Task: estimate the DFT (LDA) result for Sc at the Y position in tetragonal YZnIn2 [P4/mmm] (1-in-8 replacement) (remark: doubtful: it includes the strain energy of another functional's geometry).
Answer: ΔE_sub 0.3 eV

Q: What does hybrid DFT (HSE06) give for Ga at the In position (site 1 of 2) in triclinic CuZn3InS5 [P1] (1-in-4 replacement)?
A: The ΔE_sub is -0.3 eV.

Q: What does DFT (r2SCAN) give for La substituting for Y in YCu2BiO2Se2 [P4mm] (1 in 4)?
A: The ΔE_sub is 0.0 eV.

Q: What does DFT (r2SCAN) give for Nb at the Zr position (site 1 of 2) in hexagonal Zr4ZnGaC2 [P-6m2] (1-in-16 replacement)?
A: The ΔE_sub is 0.2 eV.